{"formula": "Y3PtIn5", "sg": "P-62m", "xc": "r²SCAN", "interband imaginary permittivity ε″ at 3 eV": 18, "interband imaginary permittivity ε″ at 5 eV": 6.9}
{"formula": "Rb2Ag(BF4)F2", "sg": "P1", "xc": "r²SCAN", "calculated band gap Eg [eV]": 3.71}
{"formula": "LiMn3Al2O6(OH)6", "sg": "C2/m", "xc": "HSE06", "calculated band gap Eg [eV]": 2.55}
{"formula": "Hf3Zr3CoAl2", "sg": "P-62m", "xc": "r²SCAN", "principal component of the electric field gradient at the aluminum site [×10²¹ V/m²]": 2.87, "aluminum electric field gradient (EFG) asymmetry parameter": 0.00, "magnitude of the Al quadrupole coupling constant [MHz]": 10.2, "highest Al NQR frequency [MHz]": 3.05}
{"formula": "TiAs", "sg": "P63/mmc", "xc": "r²SCAN", "interband imaginary permittivity ε″ at 3 eV": 15, "interband imaginary permittivity ε″ at 5 eV": 8.7}
{"formula": "ZrAuIn2", "sg": "P4/mmm", "xc": "r²SCAN", "N(EF) with SOC [per eV per atom]": 0.39}
{"formula": "TaRu2P", "sg": "Cmcm", "xc": "r²SCAN", "magnitude of the Ru quadrupole coupling constant [MHz]": 42.3, "highest Ru NQR frequency [MHz]": 12.5, "principal component of the electric field gradient at the phosphorus site [×10²¹ V/m²]": -0.97, "phosphorus electric field gradient (EFG) asymmetry parameter": 0.94}
{"formula": "ThRu2SiC", "sg": "Cmcm", "xc": "r²SCAN", "average Bader volume per Th atom [Å³]": 19.9, "average Bader volume per Ru atom [Å³]": 17.0, "average Bader volume per Si atom [Å³]": 13.7, "average Bader volume per C atom [Å³]": 11.4}
{"formula": "C8H17N3O4S2", "sg": "P21", "xc": "r²SCAN+rVV10", "electron m* at 2° relative to the a axis [mₑ]": 3.2, "electron mass parallel to the b-axis [mₑ]": 42}
{"formula": "C12H12Dy2N2O16", "sg": "P-1", "xc": "r²SCAN+rVV10", "2p orbital population per N atom (occupied states)": 3.1, "centroid of the occupied N 2p PDOS (E_VBM = 0) [eV]": -4.54, "1s orbital population per H atom (occupied states)": 0.5, "centroid of the occupied H 1s PDOS (E_VBM = 0) [eV]": -5.36, "5d orbital population per Dy atom (occupied states)": 1.2, "centroid of the occupied Dy 5d PDOS (E_VBM = 0) [eV]": -4.26}
{"formula": "BaPd2Zn2", "sg": "Fddd", "xc": "r²SCAN", "barium 5d density of states at the Fermi energy per eV per barium atom": 0.60, "palladium 4d density of states at the Fermi energy per eV per palladium atom": 0.13, "zinc 3d density of states at the Fermi energy per eV per zinc atom": 0.006}
{"formula": "CaMg9Ag2", "sg": "I41/amd", "xc": "r²SCAN", "bare Drude plasma energy [eV]": 4.04, "minimum unscreened ħω_p over polarizations [eV]": 3.25, "lowest bulk plasmon energy [eV]": 9.88, "plasmonic FOM (−Re ε/Im ε) at 633 nm": 1.4, "solar-weighted absorptance of an optically thick sample [%]": 20, "VLT (10 nm film) [%]": 26}
{"formula": "YPdPtAl", "sg": "P63mc", "xc": "r²SCAN", "3p orbital population per Al atom (occupied states)": 2.2, "occupied Al 3p band centre relative to EF [eV]": -3.32}
{"formula": "DyMoC2", "sg": "Pnma", "xc": "r²SCAN", "formation enthalpy [eV/atom]": -0.39}
{"formula": "CeEuAgTe3", "sg": "Cmcm", "xc": "r²SCAN+rVV10", "average QTAIM charge of Ag [e]": -0.03, "average QTAIM charge of Ce [e]": 1.67, "average QTAIM charge of Eu [e]": 1.44, "average QTAIM charge of Te [e]": -1.03}
{"formula": "Ca2Ga7Ge", "sg": "P-4m2", "xc": "r²SCAN", "reflectance at a wavelength of 450 nm [%]": 62, "reflectance at a wavelength of 550 nm [%]": 59, "reflectance at a wavelength of 633 nm [%]": 60, "reflectance at a wavelength of 650 nm [%]": 60}
{"formula": "Ac2TeSF2", "sg": "P-3m1", "xc": "r²SCAN shifted to the HSE06 gap", "n(E ⊥ c) at 589 nm": 2.43, "refractive index n in the crystallographic c direction at λ = 589 nm": 2.50}
{"formula": "Y3Rh2IrIn3", "sg": "P-62m", "xc": "r²SCAN", "ωp [eV]": 3.12, "√⟨v_F²⟩ [×10⁵ m/s]": 3.63, "ρ0 × λ [×10⁻¹⁶ Ω m²]": 19.8, "smallest principal plasma frequency [eV]": 2.56, "maximum Drude plasma frequency [eV]": 4.02, "product of resistivity and electron mean free path along the most favourable axis [×10⁻¹⁶ Ω m²]": 12.3}
{"formula": "Y3MgAl2", "sg": "P4/mmm", "xc": "r²SCAN", "4d orbital population per Y atom (occupied states)": 2.3, "occupied Y 4d band centre relative to EF [eV]": -1.67, "3p orbital population per Al atom (occupied states)": 2.3, "occupied Al 3p band centre relative to EF [eV]": -2.06}
{"formula": "Cu3Ti2Ta2O12", "sg": "C2/m", "xc": "r²SCAN", "formation enthalpy [eV/atom]": -2.41}
{"formula": "Be2CoF6", "sg": "C2/c", "xc": "HSE06", "max abs(m) in Co atomic spheres [μ_B]": 2.63}
{"formula": "Ca3LaY2Te6", "sg": "C2/m", "xc": "r²SCAN+rVV10", "reflectance at a wavelength of 450 nm [%]": 21, "reflectance at a wavelength of 550 nm [%]": 14, "reflectance at a wavelength of 633 nm [%]": 11, "reflectance at a wavelength of 650 nm [%]": 11}
{"formula": "C18H10F6", "sg": "P-1", "xc": "r²SCAN+rVV10 shifted to the HSE06 gap", "long-wavelength refractive index": 2.18, "ε∞": 4.75, "optical birefringence (λ → ∞)": 1.421, "Δn at 589 nm": 3.236, "photon energy at which the direct absorption coefficient reaches 1 μm⁻¹ [eV]": 1.96, "calculated excess of the optical onset over the energy gap [eV]": 0.00}
{"formula": "RbCrGeS3", "sg": "P21/m", "xc": "r²SCAN", "m*h,b [mₑ]": 0.41, "hole mass 19° off the ab-plane normal [mₑ]": 2.0, "hole effective mass at 19° from the a axis [mₑ]": 16}
{"formula": "CsTeCl6", "sg": "R-3m", "xc": "r²SCAN+rVV10", "N(EF) with SOC [per eV per atom]": 0.41}
{"formula": "Ba2Ag2ZnO2Se2", "sg": "I4/mmm", "xc": "r²SCAN", "∂Eg/∂p [meV/GPa]": 59.4, "calculated band-gap deformation potential dE_g/d ln V [eV]": -3.89, "calculated slope of the minimum direct gap vs. ln(V/V0) [eV]": -3.90, "inverse volume compressibility [GPa]": 65.4}
{"formula": "La2EuSi2", "sg": "P4/mbm", "xc": "r²SCAN", "real part ε1 of the complex permittivity for 633 nm light": 2.5, "imaginary part of the dielectric function at 633 nm": 18}
{"formula": "Cs7Fe2O8", "sg": "P21/c", "xc": "r²SCAN+U", "dNN(Fe–O) [Å]": 1.72, "dNN(Cs–O) [Å]": 2.85}
{"formula": "SrCu8As4", "sg": "I4/m", "xc": "r²SCAN", "ωp [eV]": 3.25, "√⟨v_F²⟩ [×10⁵ m/s]": 4.77, "ρ0 × λ [×10⁻¹⁶ Ω m²]": 23.2, "smallest principal plasma frequency [eV]": 2.33, "maximum Drude plasma frequency [eV]": 4.57, "product of resistivity and electron mean free path along the most favourable axis [×10⁻¹⁶ Ω m²]": 12.3}
{"formula": "Nb2O5", "sg": "P1", "xc": "r²SCAN", "average Bader volume per Nb atom [Å³]": 9.5, "average Bader volume per O atom [Å³]": 15.4}
{"formula": "KLaSiO4", "sg": "Pnma", "xc": "r²SCAN", "formation enthalpy [eV/atom]": -3.19}
{"formula": "Ba2MgMoO6", "sg": "Fm-3m", "xc": "r²SCAN", "principal component of the electric field gradient at the barium site [×10²¹ V/m²]": 0.00, "principal component of the electric field gradient at the magnesium site [×10²¹ V/m²]": 0.00, "principal component of the electric field gradient at the molybdenum site [×10²¹ V/m²]": 0.00, "principal component of the electric field gradient at the oxygen site [×10²¹ V/m²]": 1.32, "oxygen electric field gradient (EFG) asymmetry parameter": 0.00, "magnitude of the O quadrupole coupling constant [MHz]": 0.817}